Within ωB97X-D3(BJ), the post-reaction complex of the ligand exchange In(C₂H₅)F₂ + Zn(C₂H₅)₂ → In(C₂H₅)₂F + Zn(C₂H₅)F in the gas phase (2S+1 = 1) is found to have a Zn-F bond distance (bond that forms during the reaction) of 1.95 Å and a MBO of the Zn–F bond that forms in the reaction of 0.43.